## SnHg2ZnTe4 in Pmm2
MACE-MPA-0 (machine-learned potential) results
ΔH_f: -0.21 eV/atom